crystal  symmetry  case  functional  remark  surface energy γ [J/m^2]  observed
TiW8(301) surface  #139  -  DFT (r2SCAN)  -  3.4  -
Cs5Bi2(0001) surface  #166  -  DFT (r2SCAN)  -  0.1  -
normal spinel MgAl2O4(100) surface  -  -  DFT (r2SCAN)  -  1.4  MgAl2O4 (spinel, Fd-3m): mean surface energy 1.8 J/m² (surface enthalpy, average over faces, derived indirectly, oxide melt solution calorimetry)
In3Sn10Bi3  P-62m  (10-11) surface  r²SCAN+rVV10  perhaps lowered by a distortion  0.4  -
K2InSb(111) surface  #63  -  DFT (r2SCAN)  -  0.0  -
MnCoGe4(114) surface  #87  -  DFT (r2SCAN)  -  0.8  -
D019 MoIr3(20-21) surface  -  -  DFT (r2SCAN)  -  3.1  -
Cu5Ge  R32  (11-20) surface  DFT (r2SCAN)  -  1.2  -
CdBeS2(100) surface  #33  -  DFT (PBEsol)  -  0.5  -
PbS2  P-3m1  (10-10) surface  r²SCAN+rVV10  -  0.2  -
Y3Au4Ga7(31-1) surface  #12  -  DFT (r2SCAN)  -  1.1  -
Y2HgO4(100) surface  #12  -  DFT (r2SCAN)  -  0.6  -
Ba5SbI4(001) surface  #87  -  DFT (r2SCAN)  -  0.2  -
Hf4ZnN2  Cmcm  (131) surface  DFT (r2SCAN)  -  2.1  -
Ag3Pb2Cl7(310) surface  #36  -  r²SCAN+rVV10  -  0.3  -
Sc3Co2Ge3(041) surface  #63  treated as non-magnetic  DFT (PBEsol)  -  1.4  -
LaNi4As2(100) surface  #136  -  DFT (r2SCAN)  -  1.2  -
Cu2InAlSe2S2  P1  (01-1) surface  DFT (r2SCAN)  -  0.5  -
YCo3Ni2(010) surface  #65  -  DFT (r2SCAN)  -  1.9  -
La2N2S(31-1) surface  #15  -  DFT (r2SCAN)  -  0.7  -
MgHgSi2P4(110) surface  #82  -  r²SCAN+rVV10  -  0.9  -
Sr2InF7(120) surface  #14  -  DFT (r2SCAN)  perhaps lowered by a distortion  0.6  -
Mg4NiIn(103) surface  #123  treated as non-magnetic  DFT (r2SCAN)  -  0.7  -
Ca3SnTe4(01-15) surface  #166  -  DFT (r2SCAN)  -  0.3  -